At the r²SCAN molecular dynamics level, the recoil ejection of O from the surface of bare anatase TiO2(101) (O sitting 0.64 Å below the top atom, 3-fold coordinated to substrate Ti, one run after a 10.32 eV kick straight out along the normal, lateral cell area 1.16 nm², 0 K) shows a vertical rise Δz of O at 59.15 fs of 3.54 Å.

According to r²SCAN+rVV10, the reaction Zn(CH3)* + F* → Zn vacancy + ZnF(CH3)(g) at a top Zn atom (originally bonded to 4 F and 1 O) on fluorinated wz-ZnO(10-10), 11.9 F nm⁻² (1.34 nm² slab cell) (remark: not checked against measurements; the surface is metastable, as it has a lower form) has a ΔE_des of the etch product of 1.92 eV.

According to LC-ωPBE-D3(BJ)/SMD//B3LYP-D4 with no outer waters, the complexation reaction [WO2(C2H4O2)(OH)2(H2O)] + C2H4O2 ⇌ [WO2(C2H4O2)2(OH)2] + H2O in aqueous medium (ligand, in any protonation state: acetate) (remark: not checked against measurements, and ωB97M-V/SMD's mean absolute error on binding constants is 8.1 log units) has a log10(K_eq) at T = 25 °C of -1.8.

According to PBE0-D3(BJ)/SMD//B3LYP-D4, the aqueous cleavage of the Ge-O bond of GeCl2(OH)-OGeH3 (a cluster model of GeO2) by water (3 further explicit waters, in pure water, associative path) (remark: this method missed its lab check; in ωB97M-V/SMD it lies below a neighboring minimum, so is no barrier from that side) has a ΔG(separated reactants → H-transfer TS3) at 25 °C of 19.6 kJ/mol.